{"formula": "alpha-quartz silicon(IV) oxide", "xc": "DFT (LDA)", "remark": "doubtful: it includes the strain energy of another functional's geometry", "formation energy [eV per atom]": -3.15, "lab value": "formation enthalpy = -910.9 kJ/mol (low quartz (α-quartz), 298 K)"}
{"formula": "InGa3O6", "sg": "R3", "xc": "PBE+D3", "remark": "doubtful: it includes the strain energy of another functional's geometry", "formation energy [eV per atom]": -1.78}
{"formula": "MnFeNi", "sg": "P3m1", "xc": "DFT-PBEsol", "lattice constant a [Å]": 2.428, "lattice constant c [Å]": 5.979, "density [g/cm³]": 9.216, "mean distance to the nearest neighbour [Å]": 2.368, "shortest distance between two atoms [Å]": 2.338}
{"formula": "TaNbN2", "sg": "P-6m2", "xc": "DFT-PBE", "remark": "doubtful: it includes the strain energy of another functional's geometry", "formation energy [eV per atom]": -1.20}
{"formula": "SrAl4", "sg": "I4/mmm", "case": "Cs substituting for Sr, 1 in 5", "xc": "DFT-PBEsol", "density of states within about 0.4 eV of the Fermi level [states/eV per atom]": 0.276}
{"formula": "MnNiTe2", "sg": "P-3m1", "case": "(10-10) surface, 14.1 Å film", "xc": "DFT-PBE", "mean distance to the nearest neighbour [Å]": 2.668, "distance between the film's outermost nuclei [Å]": 12.97, "shortest distance between two atoms [Å]": 2.593}
{"formula": "TiSSe", "case": "substitutional Cl on the Se site (ClSe) in a sheet, 1 in 12", "xc": "DFT-PBE", "substitution energy [eV]": -0.86}
{"formula": "Te₂Se", "sg": "C2", "case": "(100) facet, 18.0 Å film", "xc": "PBE+D3", "surface energy [J/m²]": 0.33}
{"formula": "ZnIn₂", "sg": "I4/mcm", "case": "substitutional Cd on the Zn site (CdZn), 12.5% Cd", "xc": "DFT-PBE", "remark": "doubtful: the k-mesh, or the interpolation on it, may be too coarse", "density of states within about 0.4 eV of the Fermi level [states/eV per atom]": 0.358}
{"formula": "MoSeTe", "sg": "Pnma", "case": "nanosheet, 2 layers", "xc": "r²SCAN+rVV10", "calculated band gap [eV]": 0.00}
{"formula": "In₂AlAs₃", "sg": "I4̄m2", "case": "(100) facet, 6.4 Å film", "xc": "DFT-PBE", "electron affinity [eV]": 4.60}
{"formula": "Y₅In₃O₁₂", "sg": "P1", "xc": "DFT-r2SCAN", "formation energy [eV per atom]": -3.07}
{"formula": "purple plague (gold dialuminide)", "sg": "Fm3̄m", "case": "(111) facet, 10.4 Å film", "xc": "DFT-r2SCAN", "work function [eV]": 4.21}
{"formula": "wurtzite cadmium monosulfide", "sg": "P6₃mc", "case": "(112̄0) facet, 12.6 Å film", "xc": "Stillinger-Weber (force field)", "surface energy [J/m²]": 0.92}
{"formula": "Mn2SiGe", "sg": "P21", "case": "(001) surface, 4.6 Å film", "xc": "DFT-r2SCAN", "net magnetic moment [μB per atom]": 1.47}
{"formula": "iron monoboride", "case": "thin (001)-oriented layer, about 7 Å thick, with Ga for the outermost B", "xc": "DFT-PBE", "calculated band gap [eV]": 0.00}
{"formula": "Cs2KCrF6", "sg": "Fm-3m", "xc": "DFT-PBEsol", "net magnetic moment [μB per atom]": 0.30}
{"formula": "Ta₂CuS₄", "sg": "P3m1", "case": "substitutional P on the S site (PS) (site 3 of 4), 1 in 16", "xc": "PBE+D3(BJ)", "lattice constant a [Å]": 3.331, "lattice constant c [Å]": 12.50, "mean distance from the doped site to its 3 nearest neighbours [Å]": 2.454, "change in volume per atom [%]": -0.065}
{"formula": "Rb2PdHgI6", "sg": "I4/mmm", "xc": "PET-OMat-S (machine-learned potential)", "formation energy [eV per atom]": -0.86}
{"formula": "Sc3GaAlN5", "sg": "Cm", "xc": "DFT-HSE06", "calculated widest gap near the Fermi level [eV]": 1.749, "calculated gap between filled and empty levels [eV]": 1.749}
{"formula": "InAl2", "sg": "P-3m1", "case": "(10-10) surface, 10.6 Å film", "xc": "DFT-PBEsol", "surface energy [J/m²]": 0.56}
{"formula": "C15 HfZn2", "sg": "Fd-3m", "case": "W substituting for Hf, 1 in 8", "xc": "DFT-PBEsol", "substitution energy [eV]": 0.93}
{"formula": "Ge7Si", "sg": "P3m1", "case": "Al substituting for Ge (site 5 of 7), 1 in 28", "xc": "GFN1-xTB (tight binding)", "calculated gap between filled and empty levels [eV]": 0.000}
{"formula": "magnesium dicarbide", "sg": "I4/mmm", "case": "(001) facet, 8.4 Å film", "xc": "DFT-PBEsol", "electron affinity [eV]": 4.40}